First-principles data

Within MN15-L, trigonal BaCoSiO₆ [P312, no. 149] (cell parameters taken from BaIrSiO₆) is found to have a magnetic moment of 0.33 μB/atom.
Within DFT-r2SCAN, hexagonal Ti₄In₃ [P6/mmm, no. 191] is found to have a lowest optical phonon at the zone centre (negative if imaginary) of 61.87 cm⁻¹.
Within SevenNet-0 (machine-learned potential), rhombohedral CaAl₂As₂ [R-3m, no. 166] is found to have a lowest optical phonon at the zone centre (negative if imaginary) of 73.38 cm⁻¹.
Within MS-PBEl, orthorhombic PtAu₂Cu [Cmmm, no. 65] is found to have a formation energy of -0.04 eV/atom.
cubic SrCl₂ was studied in DFT (LDA) (remark: without LO-TO splitting), where its highest zone-center phonon equals 191 cm-1.
Within RPA@r2SCAN, GaAlB2N4 [Cm] is found to have a formation energy of -0.93 eV/atom.
B1 GaN ((110) plane strained biaxially by +4.5%) was studied in DFT-HSE06, where its density equals 6.940 g/cm³, its mean distance to the nearest neighbour equals 2.136 Å, its shortest distance from N to its first shell of neighbours equals 2.136 Å, its longest distance from N to its first shell of neighbours equals 2.199 Å and its strain normal to the (110) plane equals -1.587 %. Measurements on unstrained GaN (wurtzite, P63mc) find a density of 6.095 g/cm³ (300 K).
Within DFT-HSE06, orthorhombic GaScIn₂N₄ [Cmmm, no. 65] is found to have a formation energy of -0.32 eV/atom.
trigonal Ba₃OSe₂ [P-3m1, no. 164] was studied in OFR2, where its electron effective mass equals 0.45 m_e.
hexagonal Ir₃Zn [P-6m2, no. 187] was studied in HSE12, where its calculated band gap equals 0.00 eV.
orthorhombic Li₂SnO₃ [Cmc2₁, no. 36] was studied in DFT-PBEsol (remark: without LO-TO splitting), where its highest zone-center phonon equals 678 cm-1.
Within GLLB-SC, rhombohedral ScGaN₂ [R-3m, no. 166] (under 7.5 GPa) is found to have a calculated band gap of 3.13 eV.